Simulation summary

- substrate-free ZrO2 film with a thickness of 5 cation layers, cut parallel to the (111) plane of the polar Pca21 crystal, polar direction c, strained -3% along both in-plane directions, no surface passivation, sides designated by the polarization of the bulk-truncated slab: r2SCAN+rVV10 (remark: not checked against measurements) energy of the equally strained crystal that it was cut from relative to the bulk monoclinic (P21/c) phase without strain 114.3 meV per cation
- a free-standing (001) film of 6 cation layers cut from polar orthorhombic (Pca21) HfO2, polar axis c, at -1.5% biaxial strain, bare, faces named by its polarization as cut: one-shot HSE06 on r2SCAN+rVV10 orbitals and geometries (remark: not checked against measurements) energy of the equally strained crystal that it was cut from relative to the bulk monoclinic (P21/c) phase without strain 98.1 meV per cation
- substrate-free Hf0.5Zr0.5O2 film with a thickness of 6 cation layers, cut parallel to the (001) plane of the polar Pca21 crystal, polar axis c, Hf and Zr in alternate planes, at +3% biaxial strain, with 1 × (OH⁻ added on the positive face and H⁺ added on the negative face) per 28 Å² cell: r2SCAN+rVV10 (remark: not checked against measurements) energy of the equally strained crystal that it was cut from relative to the bulk monoclinic (P21/c) phase without strain 120.3 meV per cation